DFT results

[HSE] SrAg2Se2 (P-3m1, #164): average volume per atom = 25.0 Å³/atom
[r2SCAN+SOC] YCoAl2 (Cmcm), +1.5% uniaxial strain along [100]: average volume per atom = 17.7 Å³/atom